Simulation summary

rev-vdW-DF2 predicts that the reaction cyclo[CH2CHCHCHCHCH]* → C6H6* + H* on Si-terminated TiSi(210) (axes b < c < a) (remark: this method missed its lab check) has an activation barrier from the adsorbed reactant of 0.51 eV.
r2SCAN+rVV10//rev-vdW-DF2 gives the reaction COH* → CO* + H* on Mo(321) (remark: the same calculation in rev-vdW-DF2 missed its lab check) an activation barrier from the adsorbed reactant of 0.54 eV.
rev-vdW-DF2 predicts that the reaction SiCl* → Cl* + Si* on Si-terminated HfSi(210) (axes b < c < a) (remark: this method missed its lab check) has an activation barrier from the adsorbed reactant of 0.15 eV.
optB88-vdW//rev-vdW-DF2 gives TaNI2* dissociation into TaI2* and N* on the N-terminated ε-TaN(10-11) surface (remark: the same calculation in rev-vdW-DF2 missed its lab check) an activation barrier from the adsorbed reactant of 1.50 eV.